Simulation summary

GGA-PBE run on Co1 F2, 2D form finished: maximum local spin moment = 2.585 Bohr magnetons
GGA-PBE run on Fe2RuNi in P4/mmm (remark: not the ground state) finished: maximum local spin moment = 2.641 Bohr magnetons
AM05 run on Hf1 Ni1 O3 in #148 finished: maximum local spin moment = 1.551 Bohr magnetons
GGA-PBE run on Al1 Co2 La2 in #127 finished: maximum local spin moment = 0.180 Bohr magnetons
GGA-PBE run on Cr2 Ge1 I2 Pb1, 2D form, ε_biax = +1% in plane finished: maximum local spin moment = 3.928 Bohr magnetons, E_strained − E_unstrained = 0.574 meV per atom, mean in-plane stress (σxx + σyy)/2 (negative in compression) = 0.596 N/m
PBE+U run on K2 O9 Ti3 V1 in #12 finished: maximum local spin moment = 1.030 Bohr magnetons
GGA-PBE run on Nb1 O4 Ru1 in #65, at 15 GPa (remark: doubtful) finished: maximum local spin moment = 0.026 Bohr magnetons
r²SCAN run on Cd2MnGeO5 in P4/nmm finished: maximum local spin moment = 4.500 Bohr magnetons